| formula | space group | method | formation energy per atom [eV atom⁻¹] |
|---|---|---|---|
| Li3Cu2Al5Se4S6 | C222 | HSE | -1.2 |